Computed values

At the r2SCAN level, La2ScGaO6 (space group P2_1/c, no. 14) shows a crystallographic density Dx of 6.44 g/cm³ and a decomposition energy ΔEd (compound minus competing phases) of 16 meV per atom. At the r2SCAN level, Cu11O3 (space group C2/c, no. 15) shows a crystallographic density Dx of 7.29 g/cm³, a decomposition energy ΔEd (compound minus competing phases) of 74 meV per atom, an energy of cohesion of 3.93 eV atom⁻¹ and a total DOS at the Fermi energy of 0.14 per eV per atom.